Computed values

| formula | system | theory | remark | segregation energy from the same defect in bulk CoSi (negative if bound) [eV] |
|---|---|---|---|---|
| diffusion of the Co self-interstitial along the coincidence interface of B20 CoSi(001) with Ta-terminated WC-type TaN(0001) | 8:21 surface unit cells, twist angle 0°, in-plane strain in TaN of -0.5% and -1.5% | RPBE | the same calculation in r2SCAN missed its lab check; an idealized interface; the defect's lowest form includes an antisite, and might come apart; not relaxed in its magnetic state; the interface was relaxed in a higher electronic state | -2.97 |